| formula | symmetry | theory | result |
|---|---|---|---|
| TiTaAlC | No. 187 | DFT-r2SCAN | rigidity modulus 133 GPa; Young's modulus 319 GPa; Poisson's ratio 0.20; D_calc 7.94 g/cm3; bulk modulus 178 GPa; universal anisotropy 0.04 |
| C12H15FN2O4 | No. 5 | DFT-r2SCAN | r2SCAN band gap before spin-orbit correction 3.56 eV |